When substitutional phosphorus on the magnesium site (P_Mg) (site 2 of 2) in β-MgMoO4 (#12) (1 in 4) is calculated with r2SCAN, the net spin moment of the cell is 1 μB and the largest spin moment on one atom is 0.225 μB.

When substitutional aluminum on the vanadium site (Al_V) in HfV2O6 (#12) (1 in 6) is calculated with r²SCAN+rVV10, the net spin moment of the cell is 4 μB and the largest spin moment on one atom is 0.763 μB.

When substitutional silver on the magnesium site (Ag_Mg) in orthorhombic MgGeN2 (1 in 8) is calculated with r²SCAN+rVV10, the net spin moment of the cell is 1 μB and the largest spin moment on one atom is 0.267 μB.

We ran PBEsol+U on substitutional cobalt on the lithium site (Co_Li) in ilmenite LiNbO3 (25% Co) and found that its net spin moment of the cell is 2 μB and its largest spin moment on one atom is 2.170 μB.

When neutral platinum on the cobalt site (Pt_Co) in CoPt4 (#139) (25-atom cell) is calculated with r2SCAN (remark: doubtful), the net spin moment of the cell is 14.42 μB.

We ran r²SCAN+D3(BJ) on Hg substituting for In in InGaSe2 (Pmma) (1 in 8) (remark: doubtful: the moment doesn't fit the electron count, so bands are partly filled on this k-mesh) and found that its net spin moment of the cell is 0.556 μB and its largest spin moment on one atom is 0.041 μB.

We ran PBEsol on substitutional copper on the zinc site (Cu_Zn) (site 3 of 3) in Zn3Mo2O9 (#11) (1 in 6) and found that its net spin moment of the cell is 1 μB and its largest spin moment on one atom is 0.609 μB.

When a neutral vacant bromine site (Va_Br) (next to 1 Ca and 2 Pb) in a sheet of Ca2PbBr6 (27-atom cell) is calculated with r2SCAN, the net spin moment of the cell is 1 μB and the largest spin moment on one atom is 0.185 μB.

We ran HSE06 on substitutional chlorine on the oxygen site (Cl_O) in Cs2KIrO6 (#225) (1 in 24) and found that its net spin moment of the cell is 1 μB and its largest spin moment on one atom is 0.515 μB.

We ran AM05 on a neutral vacant tin site (Va_Sn) in Cs2BaSn2Te4 (#12) (27-atom cell) (remark: doubtful) and found that its net spin moment of the cell is 0.500 μB and its largest spin moment on one atom is 0.238 μB.

When neutral nickel on the titanium site (Ni_Ti) (site 2 of 2) in Ti3Ni4As4 (#121) (33-atom cell) is calculated with PBEsol, the net spin moment of the cell is 2.005 μB and the largest spin moment on one atom is 0.739 μB.

When substitutional selenium on the bromine site (Se_Br) in K2PtBr4 (#123) (1 in 16) is calculated with BLYP, the net spin moment of the cell is 1 μB and the largest spin moment on one atom is 0.542 μB.

When a neutral vacant lutetium site (Va_Lu) in LuSi2NbO8 (#82) (60-atom cell) is calculated with PBEsol, the net spin moment of the cell is 3 μB and the largest spin moment on one atom is 0.182 μB.

We ran PBEsol on substitutional sulfur on the chlorine site (S_Cl) in Rb2MnHgCl6 (#139) (1 in 18) (remark: not the ground state) and found that its net spin moment of the cell is 14 μB and its largest spin moment on one atom is 4.060 μB.

When substitutional boron on the carbon site (B_C) in KNiAu3C6N6 (#149) (1 in 12) is calculated with r²SCAN+rVV10, the net spin moment of the cell is 3 μB and the largest spin moment on one atom is 1.708 μB.

When Se substituting for Ta in beta-TaNO (P21/c) (1 in 8) is calculated with r²SCAN-L, the net spin moment of the cell is 1 μB and the largest spin moment on one atom is 0.389 μB.

We ran r2SCAN on substitutional lithium on the germanium site (Li_Ge) in scheelite-type HfGeO4 (1 in 8) and found that its net spin moment of the cell is 3 μB and its largest spin moment on one atom is 0.520 μB.

When substitutional lutetium on the tantalum site (Lu_Ta) in wolframite-type ScTaO4 (25% Lu) is calculated with r2SCAN, the net spin moment of the cell is 2 μB and the largest spin moment on one atom is 0.612 μB.

When a neutral vacant oxygen site (Va_O) (5-fold site) in La2NiZnO6 (#12) (40-atom cell) is calculated with r2SCAN, the net spin moment of the cell is 2 μB and the largest spin moment on one atom is 0.707 μB.

When a neutral I vacancy in LaF2I (R-3m) (32-atom cell) is calculated with r²SCAN+D3(BJ), the net spin moment of the cell is 1 μB and the largest spin moment on one atom is 0.093 μB.

When Na substituting for Ca (site 3 of 3) in breyite (CaSiO3) (P-1) (1 in 6) is calculated with SOGGA, the net spin moment of the cell is 0.999 μB and the largest spin moment on one atom is 0.212 μB.

When a neutral vacant bromine site (Va_Br) (site 3 of 3) in Li3Tl2Br5 (#12) (30-atom cell) is calculated with MGGAC, the net spin moment of the cell is 1 μB and the largest spin moment on one atom is 0.115 μB.

When Cu substituting for Co in MgTl2CoF6 (Fm-3m) (1 in 4) is calculated with HSE06, the net spin moment of the cell is 10 μB and the largest spin moment on one atom is 2.785 μB.

We ran LDA on substitutional arsenic on the tellurium site (As_Te) in CsNaHgTe2 (#12) (1 in 12) and found that its net spin moment of the cell is 1 μB and its largest spin moment on one atom is 0.699 μB.